First-principles data

Within rev-vdW-DF2, the band of the rock of CH3 bonded to Si (the highest in wavenumber of 3 such; 3 modes per cell) at the reacting site after the step Hf-O-H* + SiMe3(NMe2) → Hf-O-SiMe3* + HNMe2 (earlier: HfCl4 binds at O-H and loses Cl as HCl, then H2O replaces the grafted group's Cl with OH, releasing HCl (three times)) on α-cristobalite SiO2(101) with 4.9 single silanols per nm² (1.6 nm² cell) (remark: such values missed their lab check in r2SCAN+rVV10; another conformer than in r2SCAN+rVV10; the product may have lower forms) is found to have an intensity-weighted harmonic frequency ΣI_iω_i/ΣI_i of 841 cm-1.